hydrogen-passivated Si(100)-2×1 surface with a single H on every dimer atom, surface Si atom (bonded to 3 Si, and to Ga of the adsorbate; level with the adsorbate-free surface's top heavy atom) beside the adsorbed product of the step Si-H* + GaMe3 → Si-GaMe2* + CH4, at a coverage of 0.85/nm² by PBEsol ΔSCF on r2SCAN+rVV10 geometries (remark: its lab check passed, but had no case like this; the product may have lower forms) => EB(Si 2p3/2) (adsorbate-free surface E_vac = 0, calibrated to one experimental line) 103.88 eV, Si 2p3/2 BE shift from the substrate signal -0.12 eV
CH₃-terminated amorphous SiO₂ (4.1 Si-CH₃ nm⁻²), surface Si atom (bonded to 2 O and C, and to O of the adsorbate; 1.8 Å below the adsorbate-free surface's top heavy atom) beside reacted tBuCOOH (turned into C6H13O2 (with CH3 from the slab, on Si)), at a coverage of 0.69/nm² by HSE06 ΔSCF on r2SCAN+rVV10 geometries (remark: its lab check passed, but had no case like this; one small patch, and a learned potential made the glass; other products may be lower) => EB(Si 2p3/2) (adsorbate-free surface E_vac = 0, calibrated to one experimental line) 107.04 eV, Si 2p3/2 BE shift from the substrate signal -1.07 eV